We ran DFT-HSE06 on a Si dangling bond (backed by two Si and one Ge, a model of the Pb1 centre) near the interface of SiO2 on fully strained Si0.5Ge0.5(001) (a_∥ = a_Si) (1.0 Å into the Si0.5Ge0.5 from interface 1, total charge 0, reaction: Si• + HCl → Si-Cl + H) (remark: one path at one site in one model; not checked against measurements) and found that its energy change from the isolated neutral dangling bond and gaseous HCl to the initial state is 0.24 eV, its final-state energy relative to the isolated neutral dangling bond and gas-phase HCl is 1.52 eV and its total-energy change from separated reactants to separated products is 1.50 eV. We ran DFT-HSE06 on a silicon dangling bond back-bonded to three oxygen atoms near the interface of SiO2 with Si0.75Ge0.25(110) coherently strained to Si (4.3 Å into the amorphous SiO2 from interface 2, total charge 0, reaction: Si• + HCl → Si-Cl + H) (remark: one path at one site in one model; an end point may not be fully relaxed; not checked against measurements) and found that its energy change from the isolated neutral dangling bond and gaseous HCl to the initial state is 0.82 eV, its final-state energy relative to the isolated neutral dangling bond and gas-phase HCl is -0.04 eV and its total-energy change from separated reactants to separated products is -0.12 eV.